Calculated properties

With r²SCAN, we obtain for the (001) surface of RbInPo (Cmcm) (5.5 Å film) an average distance from each atom to its closest neighbor of 3.278 Å, a slab thickness between the outermost nuclei of 3.082 Å and a minimum nearest-neighbour distance of 3.056 Å.

Calculations on tetragonal Sc5Co4Cu (110) (P4/mmm) (d_slab = 6.5 Å) with r²SCAN yield an average distance from each atom to its closest neighbor of 2.610 Å, a slab thickness between the outermost nuclei of 4.465 Å and a minimum nearest-neighbour distance of 2.479 Å.

With r²SCAN, we obtain for cubic SrTl3 (111) (Pm-3m) (d_slab = 11.3 Å) (remark: doubtful: the cells may differ in a second way, such as a distortion that only some of them made, so their differences needn't come from the stated change) an average distance from each atom to its closest neighbor of 3.418 Å, a slab thickness between the outermost nuclei of 8.761 Å and a minimum nearest-neighbour distance of 3.365 Å.

With r²SCAN, we obtain for tetragonal Ru4RhPt3 (110) (P4mm) (d_slab = 5.7 Å) an average distance from each atom to its closest neighbor of 2.608 Å, a slab thickness between the outermost nuclei of 3.810 Å and a minimum nearest-neighbour distance of 2.520 Å.

With r²SCAN, we obtain for tetragonal IrCu (001) (P4/nmm) (d_slab = 14.0 Å) an average distance from each atom to its closest neighbor of 2.560 Å, a slab thickness between the outermost nuclei of 12.14 Å and a minimum nearest-neighbour distance of 2.508 Å.

With PBEsol, we obtain for the (10-11) surface of In (P63/m) (8.2 Å film) an average distance from each atom to its closest neighbor of 3.041 Å, a slab thickness between the outermost nuclei of 7.837 Å and a minimum nearest-neighbour distance of 2.969 Å.

Calculations on tetragonal Fe3Pt2Ni5 (110) (P4/mmm) (d_slab = 7.3 Å) with PBEsol yield an average distance from each atom to its closest neighbor of 2.433 Å, a slab thickness between the outermost nuclei of 5.706 Å and a minimum nearest-neighbour distance of 2.392 Å.

Calculations on cubic VMnFeGa (110) (F-43m) (d_slab = 6.0 Å) with r²SCAN (remark: doubtful) yield an average distance from each atom to its closest neighbor of 2.520 Å, a slab thickness between the outermost nuclei of 4.585 Å and a minimum nearest-neighbour distance of 2.409 Å.

Calculations on the (110) surface of Sr3Ca4Zn (P4/mmm) (8.2 Å film) with r²SCAN yield an average distance from each atom to its closest neighbor of 3.660 Å, a slab thickness between the outermost nuclei of 6.071 Å and a minimum nearest-neighbour distance of 3.090 Å.

Calculations on a slab cut parallel to the (010) plane of Pd3Te2 (t ≈ 11 Å, outermost Te atoms replaced with S) with PBEsol yield an average distance from each atom to its closest neighbor of 2.418 Å, a distance between the outermost atomic planes of 7.906 Å and a nearest-neighbour distance from a substitution site to the rest of the slab of 2.276 Å.

Calculations on tetragonal MnFeGa (110) (I4mm) (d_slab = 7.3 Å) with PBEsol (remark: doubtful) yield an average distance from each atom to its closest neighbor of 2.375 Å, a slab thickness between the outermost nuclei of 6.061 Å and a minimum nearest-neighbour distance of 2.315 Å.

Calculations on monoclinic FeAs4 (001) (C2/m) (d_slab = 9.3 Å) with r²SCAN yield an average distance from each atom to its closest neighbor of 2.336 Å, a slab thickness between the outermost nuclei of 7.788 Å and a minimum nearest-neighbour distance of 2.303 Å.

Calculations on orthorhombic ScHfGe4 (110) (Amm2) (d_slab = 8.0 Å) with r²SCAN yield an average distance from each atom to its closest neighbor of 2.613 Å, a slab thickness between the outermost nuclei of 6.939 Å and a minimum nearest-neighbour distance of 2.469 Å.

Calculations on orthorhombic MnFe2Co2 (010) (Fmmm) (d_slab = 7.9 Å) with r²SCAN yield an average distance from each atom to its closest neighbor of 2.451 Å, a slab thickness between the outermost nuclei of 6.836 Å and a minimum nearest-neighbour distance of 2.397 Å.

Calculations on a 2D sheet of orthorhombic Sb4S3Se3 (Pmc2_1) (1-layer slab) with r2SCAN+D3(BJ) yield an average distance from each atom to its closest neighbor of 2.541 Å, a distance between the outermost atomic planes of 7.026 Å, a lattice parameter a of 3.864 Å and a b-axis lattice constant of 9.457 Å.

With r²SCAN, we obtain for cubic Ta2MnFe (110) (Fm-3m) (d_slab = 4.3 Å) an average distance from each atom to its closest neighbor of 2.490 Å, a slab thickness between the outermost nuclei of 2.224 Å and a minimum nearest-neighbour distance of 2.447 Å.

With r²SCAN, we obtain for orthorhombic BaCuMnSe3 (110) (Cmcm) (d_slab = 7.6 Å) an average distance from each atom to its closest neighbor of 2.529 Å, a slab thickness between the outermost nuclei of 6.975 Å and a minimum nearest-neighbour distance of 2.290 Å.

With r²SCAN, we obtain for tetragonal BaPtGa3 (100) (I4mm) (d_slab = 6.7 Å) an average distance from each atom to its closest neighbor of 2.716 Å, a slab thickness between the outermost nuclei of 4.787 Å and a minimum nearest-neighbour distance of 2.499 Å.

Calculations on trigonal Sc2Pt3Sn (10-10) (P-3m1) (d_slab = 8.0 Å) with r²SCAN yield an average distance from each atom to its closest neighbor of 2.684 Å, a slab thickness between the outermost nuclei of 6.511 Å and a minimum nearest-neighbour distance of 2.636 Å.

Calculations on the (110) surface of NpSe (Fm-3m) (6.0 Å film) with PBEsol yield an average distance from each atom to its closest neighbor of 2.808 Å, a slab thickness between the outermost nuclei of 4.213 Å and a minimum nearest-neighbour distance of 2.766 Å.

Calculations on tetragonal Rh5Pt3 (110) (P4/mmm) (d_slab = 7.7 Å) with r²SCAN yield an average distance from each atom to its closest neighbor of 2.646 Å, a slab thickness between the outermost nuclei of 5.686 Å and a minimum nearest-neighbour distance of 2.604 Å.

With r²SCAN, we obtain for the (0001) surface of Sc4Ir2Rh (R-3m) (21.9 Å film) an average distance from each atom to its closest neighbor of 2.728 Å, a slab thickness between the outermost nuclei of 20.14 Å and a minimum nearest-neighbour distance of 2.684 Å.

With r²SCAN, we obtain for AuCu3-type YPd3 (111) (d_slab = 7.0 Å) an average distance from each atom to its closest neighbor of 2.855 Å, a slab thickness between the outermost nuclei of 4.763 Å and a minimum nearest-neighbour distance of 2.846 Å.

Calculations on the (11-20) surface of BaLa2Co (P-3m1) (10.1 Å film) with r²SCAN yield an average distance from each atom to its closest neighbor of 3.042 Å, a slab thickness between the outermost nuclei of 9.434 Å and a minimum nearest-neighbour distance of 2.550 Å.

Calculations on tetragonal RhPt4 (110) (I4/m) (d_slab = 8.7 Å) with r²SCAN yield an average distance from each atom to its closest neighbor of 2.669 Å, a slab thickness between the outermost nuclei of 7.513 Å and a minimum nearest-neighbour distance of 2.632 Å.

With PBEsol, we obtain for a slab cut parallel to the (001) plane of Fe2Pd8Au (film thickness ~12 Å, plane indexed on the ordered lattice, Pt replacing the outermost Pd atoms) an average distance from each atom to its closest neighbor of 2.600 Å, a distance between the outermost atomic planes of 11.09 Å and a nearest-neighbour distance from a substitution site to the rest of the slab of 2.606 Å.

With r²SCAN, we obtain for orthorhombic Zr5In (010) (Cmmm) (d_slab = 13.6 Å) an average distance from each atom to its closest neighbor of 3.108 Å, a slab thickness between the outermost nuclei of 11.24 Å and a minimum nearest-neighbour distance of 3.074 Å.

With r²SCAN, we obtain for tetragonal MoCo2Ni (100) (I-4m2) (d_slab = 3.5 Å) an average distance from each atom to its closest neighbor of 2.449 Å, a slab thickness between the outermost nuclei of 1.788 Å and a minimum nearest-neighbour distance of 2.441 Å.

Calculations on tetragonal Nb4RhPt3 (110) (P4/mmm) (d_slab = 7.9 Å) with r²SCAN yield an average distance from each atom to its closest neighbor of 2.746 Å, a slab thickness between the outermost nuclei of 5.977 Å and a minimum nearest-neighbour distance of 2.697 Å.

Calculations on the (110) surface of MnFe2Pt2Ni (P4/mmm) (3.8 Å film) with PBEsol (remark: not the ground state) yield an average distance from each atom to its closest neighbor of 2.464 Å, a slab thickness between the outermost nuclei of 2.233 Å and a minimum nearest-neighbour distance of 2.334 Å.

Calculations on tetragonal KGaPo2 (101) (I4/mcm) (d_slab = 8.2 Å) with HSE06 yield an average distance from each atom to its closest neighbor of 2.887 Å, a slab thickness between the outermost nuclei of 6.951 Å and a minimum nearest-neighbour distance of 2.555 Å.

With r²SCAN, we obtain for tetragonal La5AgIn4 (110) (P4/mmm) (d_slab = 10.4 Å) an average distance from each atom to its closest neighbor of 3.294 Å, a slab thickness between the outermost nuclei of 8.408 Å and a minimum nearest-neighbour distance of 3.116 Å.